Calculated properties

formula; symmetry; system; functional; theoretical largest gap near E_F [eV]; theoretical ε(lowest unoccupied) − ε(highest occupied) [eV]; experimental value
SrLaPSe; No. 160; -; vdW-DF-cx; 0.873; 0.873; -
cinnabar-type CdTe; -; -; HSEsol; 0.909; 0.909; CdTe (F-43m): band gap 1.49 eV (300 K)
In2GaAlP4; No. 6; neutral P vacancy (V_{P}) (site 3 of 8), 32 atoms per supercell; HSE; 0.759; 0.000; undoped Al0.25Ga0.25In0.5P (alloy, F-43m): band gap 2.25 eV (disordered alloy, at direct-indirect crossover composition)
AgNCO; No. 148; -; r2SCAN+rVV10; 3.321; 3.321; -